DFT results

[r2SCAN] (112) Sr2Pt4ZnSi3 surface (P-4m2): WF = 3.52 eV
[HSE06] Bi6TeO12 (R-3): calculated bandgap = 3.52 eV
[HSE06] Rb2BaO2 (P-3m1): calculated bandgap = 2.41 eV
[PBEsol] (20-21) LaCo2Ga9 surface (P6/mmm), spin-unpolarized: WF = 4.30 eV
[r2SCAN+rVV10] ErTeI (Pmmn): calculated density = 6.31 g/cc, formation energy ΔEcp relative to the most competing phases = 4 meV per atom
[r2SCAN+rVV10] MgCu2 (Cmcm): transport spin polarization (negative if minority spins dominate) = 0.00 %, square root of the Fermi-surface average of v_F² = 10.99 10⁵ m/s, smallest principal plasma frequency = 7.37 eV, ρ × λ = 9.2 10⁻¹⁶ Ω m², ρλ figure of merit along the optimum axis = 8.4 10⁻¹⁶ Ω m², ρ × λ (worst-case axis) = 9.9 10⁻¹⁶ Ω m²
[HSE06] TiSn2O6 (P42/mnm): static k value = 23.1
[Boltzmann equation in the hybrid HSE06+D3] PdTeBr2 (P-1), temperature: 300: mean phonon thermal conductivity at room temperature from Boltzmann transport with the HSE06 hybrid functional = 1.72 W m⁻¹ K⁻¹, phonon thermal conductivity κph in the direction where it is lowest, from the Boltzmann equation with HSE06 at room temperature = 0.95 W m⁻¹ K⁻¹, ratio of maximum to minimum directional lattice thermal conductivity at room temperature from the Boltzmann transport equation with HSE06 = 3.23, mean ratio of phonon linewidth to phonon frequency at room temperature from the Boltzmann equation with HSE06 force constants = 1.80 %, wave-like tunneling fraction of κL at room temperature from the Boltzmann transport equation with HSE06 = 5.00 %
[r2SCAN, with independent particles] Ti3GaO (Cmcm): film extinction coefficient at 193 nm = 1.87, film refractive index at 193 nm = 1.51, absorber thickness for OD = 3 at λ = 193 nm = 58 nm
[HSEsol] Na3AlAs2 (Ibam): ε_inf = 6.45, wavenumber of the lowest optical phonon at the Γ point = 61 cm⁻¹, highest zone-centre phonon wavenumber with the longitudinal-optical (LO) correction = 369 cm⁻¹
[r2SCAN] SnV4O12 (P-1) (remark: without LO-TO splitting): highest-frequency Γ mode without LO–TO splitting = 1074 cm⁻¹
[r2SCAN] Mg3WN4 (Pmn21), (010) surface: ionization potential = 4.78 eV
[r2SCANh] InSe (indium monoselenide) (I4/mmm): calculated bandgap = 0.33 eV [measured: InSe (phase not stated): band gap 1.23 eV (single crystal, 298 K, indirect)]
[phonons alone in PBEsol, at 300 K] Zr4Zn2O (C2/m): 300 K mean free path of conduction electrons = 1.8 nm
[Boltzmann equation in r2SCAN] Zn5TeSe4 (I-4), temperature: 300: Tr(κL)/3 at room temperature from DFT (r2SCAN) and the Boltzmann transport equation = 12.58 W m⁻¹ K⁻¹, smallest principal value of the lattice thermal conductivity tensor at room temperature calculated with the r²SCAN functional = 12.1 W m⁻¹ K⁻¹, lattice thermal conductivity anisotropy ratio κ_max/κ_min at room temperature (BTE, r2SCAN) = 1.07, average frequency-normalised phonon linewidth at room temperature (Boltzmann transport, r2SCAN) = 0.95 %, ratio of coherence conductivity κc to total lattice thermal conductivity κL at room temperature (BTE with the r2SCAN functional) = 1.39 %
[Boltzmann equation in r2SCAN+U, with Nb's mass set to 180.9] NiNbO3 (P-1), temperature: 300, mass of: Nb, mass: 180.9 (remark: without scattering by spins): orientation-averaged phonon thermal conductivity at room temperature from the Boltzmann transport equation using r²SCAN+U and a modified mass for one element = 8.82 W m⁻¹ K⁻¹, maximum directional κ_lat at room temperature from the phonon BTE with r²SCAN+U force constants and an artificial mass for one element = 9.54 W m⁻¹ K⁻¹, smallest principal value of the lattice thermal conductivity tensor at room temperature from the Boltzmann transport equation with r²SCAN+U and a modified mass for one element = 8.02 W m⁻¹ K⁻¹, max/min anisotropy of κ_lat at room temperature from the r2SCAN+U phonon BTE with mass substitution on one element = 1.19, average isotopically pure lattice thermal conductivity at room temperature (BTE, r2SCAN+U, atomic mass of one element modified) = 8.86 W m⁻¹ K⁻¹, a-axis lattice thermal conductivity at room temperature (BTE, r2SCAN+U, atomic mass of one element modified) = 9.43 W m⁻¹ K⁻¹